DFT results

According to hybrid DFT (HSE06), Fe2OSe [P4/mmm, No. 123] (remark: not the ground state) has a calculated band gap of 0.00 eV. According to DFT (PBE), Cu2ZnSiO4 [P-3m1, No. 164] has a calculated band gap of 0.00 eV. According to DFT (r2SCAN), monoclinic sodium hexafluoroscandate (-1% (001) biaxial strain) has a calculated band gap of 7.96 eV. In the lab, AlF3 (R-3c) shows a band gap of 11.0 eV (approximate value). At the DFT (PBEsol) level, alpha-AlF3 [R-3c] shows a calculated band gap of 7.68 eV. According to DFT (PBE), Ag3Au3Sn2 [R3m] (on the lattice of Ag3Cu3Sn2) has a calculated band gap of 0.00 eV. At the PBE+D3 level, Zn3Ge3P4F4 [Imm2, No. 44] (at 6 GPa) shows a calculated band gap of 0.00 eV. According to HSEsol, TiWO5 [Pmn21, No. 31] (+0.5% (001) biaxial strain) has a calculated band gap of 2.49 eV. At the PBEsol+D3(BJ) level, InCuO [P4322, No. 95] shows a calculated band gap of 0.00 eV.